Calculated properties

H2Se adsorbed on bare Ru(0001), coverage 0.99 per nm², intact | r²SCAN+rVV10 (remark: at best metastable, as a reacted form is lower in r2SCAN+rVV10) | shortest bond from adsorbate Se to surface Ru 2.49 Å | largest change in Se–H bond distance upon adsorption 0.022 Å